Computed values

We ran CCSD(T)//ωB97X-D3(BJ) on the GeF4⁻ + NH3⁺ ion-pair channel of gas-phase GeF4(NH3) under electron impact (remark: not checked against measurements) and found that its thermochemical reaction threshold ΔE(0 K) is 9.57 eV.

We ran CCSD(T)//ωB97X-D3(BJ) on the gas-phase dissociative ionization e⁻ + FeCpH(CO) → FeH(CO) + Cp⁺ + 2 e⁻ (remark: not checked against measurements; some of this molecule's thresholds have a large triples correction) and found that its thermochemical reaction threshold ΔE(0 K) is 11.94 eV.

When the gas-phase dissociative electron attachment e⁻ + LaCp2(SH) → LaCp(SH)⁻ + Cp is calculated with PBE0-D3(BJ)//ωB97X-D3(BJ) (remark: not checked against measurements), the thermochemical reaction threshold ΔE(0 K) is 3.53 eV.

When the gas-phase ion-pair formation e⁻ + HfF(NMe2)3 → HfF(NMe2)2⁻ + NMe2⁺ (rearranged) + e⁻ is calculated with PBE0-D3(BJ)//ωB97X-D3(BJ) (remark: not checked against measurements), the thermochemical reaction threshold ΔE(0 K) is 9.51 eV.

We ran PBE0-D3(BJ)//ωB97X-D3(BJ) on the neutral-ligand loss channel TiCl3(Me-amd) + e⁻ → TiCl3⁻ + Me-amd for the isolated molecule (Me-amd: N,N'-dimethylacetamidinato) (remark: not checked against measurements) and found that its thermochemical reaction threshold ΔE(0 K) is 1.42 eV.

When the gas-phase dissociative ionization e⁻ + Ge(hmds)2 → Ge(hmds)⁺ + hmds + 2 e⁻ (hmds: bis(trimethylsilyl)amido) is calculated with B2GP-PLYP-D3(BJ)//ωB97X-D3(BJ) (remark: not checked against measurements), the thermochemical reaction threshold ΔE(0 K) is 9.35 eV.

When the gas-phase dissociative electron attachment e⁻ + YEt2(NH2) → YEt2⁻ (rearranged) + NH2 is calculated with PBE0-D3(BJ)//ωB97X-D3(BJ) (remark: not checked against measurements), the thermochemical reaction threshold ΔE(0 K) is 3.41 eV.

When the gas-phase dissociative ionization e⁻ + GeEt4 → GeEt3⁺ + C2H5 + 2 e⁻ is calculated with CCSD(T)//ωB97X-D3(BJ) (remark: not checked against measurements), the thermochemical reaction threshold ΔE(0 K) is 9.46 eV.

We ran PBE0-D3(BJ)//ωB97X-D3(BJ) on the gas-phase ion-pair formation e⁻ + Mo(CO)(NH3) → Mo(NH3)⁻ (as loosely held pieces) + CO⁺ + e⁻ (remark: not checked against measurements) and found that its thermochemical reaction threshold ΔE(0 K) is 15.14 eV.

When gas-phase dissociative electron capture by GaCl2(hmds) giving GaCl2⁻ and a neutral hmds radical (hmds: bis(trimethylsilyl)amido) is calculated with ωB97M-V//ωB97X-D3(BJ) (remark: not checked against measurements), the thermochemical reaction threshold ΔE(0 K) is 0.83 eV.

When the gas-phase dissociative ionization e⁻ + MnH(CO)4 → Mn(CO)4 + H⁺ + 2 e⁻ is calculated with CCSD(T)//ωB97X-D3(BJ) (remark: not checked against measurements; some of this molecule's thresholds have a large triples correction; a ground state's spin is unsure), the thermochemical reaction threshold ΔE(0 K) is 16.59 eV.

We ran ωB97M-V//ωB97X-D3(BJ) on the gas-phase dissociative electron attachment e⁻ + GaCl2(iPr-amd) → GaCl2 + iPr-amd⁻ (iPr-amd: N,N'-diisopropylacetamidinato) (remark: not checked against measurements) and found that its thermochemical reaction threshold ΔE(0 K) is 2.37 eV.

We ran B2GP-PLYP-D3(BJ)//ωB97X-D3(BJ) on the gas-phase dissociative ionization e⁻ + Fe(C6H6)(C4H6) → Fe(C6H6) + 1,3-C4H6⁺ + 2 e⁻ (ligand: butadiene) (remark: not checked against measurements; the double hybrid and the other functionals disagree) and found that its thermochemical reaction threshold ΔE(0 K) is 12.64 eV.

We ran ωB97M-V//ωB97X-D3(BJ) on the gas-phase dissociative electron attachment e⁻ + ZrCl3(hfac) → ZrCl3 + hfac⁻ (hfac: hexafluoroacetylacetonato) (remark: not checked against measurements) and found that its thermochemical reaction threshold ΔE(0 K) is 1.06 eV.

We ran PBE0-D3(BJ)//ωB97X-D3(BJ) on the dipolar dissociation (DD) channel e⁻ + Cr(CO)5(PF3) → [PF3]⁻ + [Cr(CO)5]⁺ + e⁻ (gas phase) (remark: not checked against measurements; the double hybrid and the other functionals disagree; a ground state's spin is unsure) and found that its thermochemical reaction threshold ΔE(0 K) is 9.98 eV.

When the gas-phase dissociative ionization e⁻ + SiMe3(hfac) → SiMe2(hfac)⁺ + CH3 + 2 e⁻ (hfac: hexafluoroacetylacetonato) is calculated with r2SCAN-D4//ωB97X-D3(BJ) (remark: not checked against measurements), the thermochemical reaction threshold ΔE(0 K) is 8.32 eV.

We ran ωB97M-V//ωB97X-D3(BJ) on the gas-phase dissociative ionization e⁻ + Zr(SiH3)(NMe2)3 → Zr(SiH3)(NMe2)2 + NMe2⁺ (rearranged) + 2 e⁻ (remark: not checked against measurements) and found that its thermochemical reaction threshold ΔE(0 K) is 9.80 eV.

When the gas-phase dissociative electron attachment e⁻ + Pt(CO)3(CNMe) → Pt(CO)3 + CNMe⁻ (as loosely held pieces) (CNMe: methyl isocyanide) is calculated with B2GP-PLYP-D3(BJ)//ωB97X-D3(BJ) (remark: not checked against measurements), the thermochemical reaction threshold ΔE(0 K) is 1.17 eV.

We ran CCSD(T)//ωB97X-D3(BJ) on the gas-phase dissociative ionization e⁻ + SeH(OSiMe3) → SeH + OSiMe3⁺ (rearranged) + 2 e⁻ (remark: not checked against measurements) and found that its thermochemical reaction threshold ΔE(0 K) is 8.75 eV.

When the gas-phase dissociative ionization e⁻ + Sc(OH)(OEt)2 → Sc(OH)(OEt) + OEt⁺ (rearranged) + 2 e⁻ is calculated with PBE0-D3(BJ)//ωB97X-D3(BJ) (remark: not checked against measurements), the thermochemical reaction threshold ΔE(0 K) is 11.06 eV.

We ran PBE0-D3(BJ)//ωB97X-D3(BJ) on the gas-phase dissociative electron attachment e⁻ + CrO2H(NMe2) → CrO2H + NMe2⁻ (remark: not checked against measurements; the double hybrid and the other functionals disagree) and found that its thermochemical reaction threshold ΔE(0 K) is 2.73 eV.

When the gas-phase dissociative electron attachment e⁻ + Ti(OMe)4(SMe2) → Ti(OMe)3(SMe2) + OCH3⁻ is calculated with B2GP-PLYP-D3(BJ)//ωB97X-D3(BJ) (remark: not checked against measurements), the thermochemical reaction threshold ΔE(0 K) is 2.62 eV.

When the gas-phase dissociative electron attachment e⁻ + InMe2(iBu) → InMe2⁻ + iBu is calculated with CCSD(T)//ωB97X-D3(BJ) (remark: not checked against measurements), the thermochemical reaction threshold ΔE(0 K) is 1.32 eV.

When the gas-phase dissociative ionization e⁻ + W(CO)5(SMe2) → W(CO)4(SMe2)⁺ + CO + 2 e⁻ is calculated with B2GP-PLYP-D3(BJ)//ωB97X-D3(BJ) (remark: not checked against measurements), the thermochemical reaction threshold ΔE(0 K) is 9.26 eV.